{"formula": "ordered MnP₀.₅As₀.₅", "sg": "No. 31", "xc": "DFT-PBEsol", "unit-cell edge length a [Å]": 3.221, "unit-cell parameter b [Å]": 5.290, "unit-cell parameter c [Å]": 5.870, "density ρ [g/cm³]": 7.164, "average nearest-neighbor distance [Å]": 2.284, "smallest interatomic separation [Å]": 2.238}
{"formula": "MgCd₂Hg₄Te₇", "sg": "No. 1", "xc": "DFT-PBEsol", "calculated HOMO-LUMO energy gap ΔE_HL [eV]": 0.000}
{"formula": "Sr₂RuRhSi₂", "sg": "No. 115", "xc": "DFT-PBEsol", "incompressibility [GPa]": 36}
{"formula": "HfTi₂V₂N₅", "sg": "No. 139", "case": "(110) facet, thickness t = 4.2 Å", "xc": "DFT (LDA)", "WF [eV]": 2.97}
{"formula": "Zr₃Ti₃Ge₂Si", "sg": "No. 157", "case": "neutral Ge vacancy, supercell of 27 atoms", "xc": "DFT-PBEsol", "density of states N(E) averaged over approximately E_F ± 0.4 eV [states/eV per atom]": 0.777}
{"formula": "Sr₂Sc₂O₅", "sg": "No. 12", "case": "(010) facet, thickness t = 4.1 Å", "xc": "DFT-r2SCAN", "surface formation energy [J/m²]": 1.06}
{"formula": "Cu₁₄ZnGe", "sg": "No. 38", "xc": "HSE12s", "density of states N(E) averaged over approximately E_F ± 0.4 eV [states/eV per atom]": 0.222}
{"formula": "Y₂PdAuAl₄", "sg": "No. 38", "case": "(010) facet, thickness t = 10.9 Å", "xc": "DFT-HSE06", "WF [eV]": 4.05}
{"formula": "ordered PbS₀.₂Te₀.₈", "sg": "No. 166", "xc": "DFT-PBEsol", "formation energy per atom [eV/atom]": -0.40}
{"formula": "Nb₂Mn₃Rh", "sg": "No. 194", "case": "Ru-on-Rh substitution, 1 of 6 replaced", "xc": "PET-MAD-S 1.6 (machine-learned potential)", "ΔE_sub [eV]": 0.09}
{"formula": "Y₄Ru₂Ag", "sg": "No. 166", "case": "(10-11) facet, thickness t = 8.2 Å", "xc": "r²SCAN+SOC", "remark": "doubtful: it includes the strain energy of another functional's geometry", "surface formation energy [J/m²]": 1.10}
{"formula": "A15 Mo₃Ir", "xc": "vdW-DF", "density of states N(E) averaged over approximately E_F ± 0.4 eV [states/eV per atom]": 1.124}
{"formula": "TiTa2NbMo4", "sg": "R-3m", "case": "(11-20) surface, 9.0 Å film", "xc": "DFT-r2SCAN", "surface formation energy [J/m²]": 2.65}
{"formula": "Ni2SnSb", "sg": "Pmmn", "xc": "HISS+SOC", "calculated bandgap [eV]": 0.00}
{"formula": "CsSrBiBr₆", "sg": "No. 149", "xc": "DD-r²SCANH", "calculated max. energy gap near E_F [eV]": 6.088, "calculated HOMO-LUMO energy gap ΔE_HL [eV]": 6.088}
{"formula": "TaRh", "sg": "No. 129", "case": "(001) facet, thickness t = 11.9 Å", "xc": "DFT-HSE06", "WF [eV]": 3.49}